Simulation summary

Within ωB97M-V//PBE0-D3(BJ), the gas-phase reaction GeH3(iPr) → GeH2 + C3H8 (remark: this method missed its lab check) is found to have a single-step enthalpy barrier at 298 K of 251.5 kJ mol⁻¹, a Δ‡G (one step, 298 K, 1 bar) of 249 kJ mol⁻¹, a Δ‡G (one step, 500 K, 1 bar) of 248 kJ mol⁻¹ and a Δ‡G (one step, 700 K, 1 bar) of 247 kJ mol⁻¹.

the gas-phase reaction CH3C(O)OH + Si(OH)(OSiH3)3 → H2O + Si(OSiH3)3(OC(O)(CH3)) (second reactant: a molecular model of a lone silanol; surface modeled: silica) was studied in PW6B95-D3(BJ)//ωB97X-D3(BJ) (remark: not checked against measurements), where its enthalpy of activation at 298 K (singlet pathway, from separated reactants) equals 22.1 kJ mol⁻¹.

Within ωB97M-V, the gas-phase reaction Zr(NHMe)4 → ZrH(NHMe)3 + HN=CH2 (remark: not checked against measurements; the saddle lies below the separated products) is found to have a single-step enthalpy barrier at 298 K of 165.5 kJ mol⁻¹, a Δ‡G (one step, 298 K, 1 bar) of 173 kJ mol⁻¹, a Δ‡G (one step, 500 K, 1 bar) of 177 kJ mol⁻¹, a Δ‡G (one step, 700 K, 1 bar) of 180 kJ mol⁻¹ and a ΔS‡ (298 K, 1 bar), one step of -25 J/(mol K).

the metathesis reaction MoOCl4 + Zn(C2H5)2 → MoO(C2H5)Cl3 + Zn(C2H5)Cl in the gas phase was studied in PW6B95-D3(BJ)//ωB97X-D3(BJ) (ωB97X-V for some structures) (remark: not checked against measurements), where its enthalpy of activation at 298 K (singlet pathway, from separated reactants) equals -31.0 kJ mol⁻¹.

the gas-phase abstraction Co(tmeda)Cl2 + H → Co(tmeda)Cl + HCl (tmeda: tetramethylethylenediamine) was studied in ωB97M-V//ωB97X-D3(BJ) (remark: this method missed its lab check on activation energies; the saddle lies below the separated products), where its activation enthalpy at 298 K relative to the separated reactants on the triplet surface equals -52.9 kJ mol⁻¹.

Within PW6B95-D3(BJ)//ωB97X-D3(BJ), the formation of Rh(NH2)2Cl(PF3) from RhCl(PF3) and N2H4 by gas-phase oxidative addition (remark: the same calculation in ωB97M-V missed its lab check on activation energies) is found to have an activation enthalpy at 298 K relative to the separated reactants on the triplet surface of 45.7 kJ mol⁻¹.

the gas-phase reaction Cd(NMe2)2 → CdH(NMe2) + MeN=CH2 was studied in CCSD(T)//PBE0-D3(BJ) (remark: not checked against measurements), where its single-step enthalpy barrier at 298 K equals 174.8 kJ mol⁻¹.

Within optB88-vdW//PBE0-D3(BJ), the gas-phase reaction SiH3F → SiHF + H2 (remark: the same calculation in ωB97M-V missed its lab check on main-group barriers) is found to have a single-step activation enthalpy at 298 K of 248.7 kJ mol⁻¹.

the gas-phase reaction Ti(N(CH3)2)2Cl2 → Ti(CH3NCH2)Cl2 + HN(CH3)2 was studied in CCSD(T)//PBE0-D3(BJ) (remark: the same calculation in ωB97M-V missed its lab check on main-group barriers; the saddle lies below the separated products), where its single-step activation enthalpy at 298 K equals 159.3 kJ mol⁻¹.

the gas-phase reaction MoOCl4 + SiH3OH → Mo(OSiH3)(OH)Cl4 (second reactant: a molecular model of a lone silanol, in its smallest model; surface modeled: silica) was studied in PBE0-D3(BJ)//ωB97X-D3(BJ) (ωB97X-V for some structures) (remark: not checked against measurements), where its enthalpy of activation at 298 K (singlet pathway, from separated reactants) equals 87.4 kJ mol⁻¹.

Within PBE0-D3(BJ), the gas-phase reaction V(NtBu)(OiPr)3 → V(NtBu)H(OiPr)2 + Me2CO (remark: not checked against measurements) is found to have a single-step enthalpy barrier at 298 K of 184.6 kJ mol⁻¹ and a ΔS‡ (298 K, 1 bar), one step of 6 J/(mol K).

the gas-phase reaction MoOCl3 + SiH4 → Mo(O)HCl2 + SiH3Cl was studied in ωB97M-V//PBE0-D3(BJ) (remark: not checked against measurements), where its enthalpy of activation at 298 K (one step, relative to separated reactants) equals 50.2 kJ mol⁻¹, its activation Gibbs energy ΔG‡ at 298 K and 1 bar for a single step, with separated reactants as the zero of energy equals 96 kJ mol⁻¹, its activation Gibbs energy ΔG‡ at 500 K and 1 bar for a single step, with separated reactants as the zero of energy equals 127 kJ mol⁻¹ and its activation Gibbs energy ΔG‡ at 700 K and 1 bar for a single step, with separated reactants as the zero of energy equals 158 kJ mol⁻¹.